Calculated properties

Ag1 Cu1 In2 Pt4 (space group P4/mmm), uniaxial strain ∥ [110]: -3% by LDA → calculated VBM–CBM gap 0.0 eV